Computed values

[AM05] RbKZnS [F-43m, cubic]: ΔEf = -0.44 eV/atom
[PBEsol] Ni3Si4 [C2/m], -1.2% biaxial strain in the (010) plane: V/N = 12.3 Å^3/atom